Q: What does PBEsol at r2SCAN's lattice give for a substitutional phosphorus impurity at the silicon site neighboring the zirconium vacancy in zircon-type ZrSiO<sub>4</sub> (charge -1, C1 symmetry, local vibrational mode: the highest of 3 found about its light atoms, mainly a stretch of O-P) (remark: its lab check passed, but had no case like this)?
A: The mode frequency (harmonic) is 1157 cm⁻¹.

Q: What does r2SCAN+rVV10//rev-vdW-DF2 give for I atom transfer from adsorbed AlF<sub>2</sub>I to the Al-terminated Ni<sub>2</sub>Al<sub>3</sub>(10-11) surface, leaving AlF<sub>2</sub>* (remark: the same calculation in rev-vdW-DF2 missed its lab check)?
A: The barrier height from the adsorbed reactant to the transition state is 0.33 eV and the apparent activation barrier, referenced to the gas-phase reactant is -2.55 eV.